DFT results

S-for-Al substitution at the CSL interface of Al3Sc(111) and N-terminated TiN(111), 0.87 nm² of interface per solute atom, surface cell ratio 1:4, relative rotation 0°, residual TiN strain -3.4% / -3.4% by r2SCAN (remark: not checked against measurements; an idealized interface, with no sites tried inside the TiN; the conductor would break within itself first) -> impurity segregation energy to the cleaved TiN face from substitutional solution in bulk Al3Sc (negative favours segregation) 0.41 eV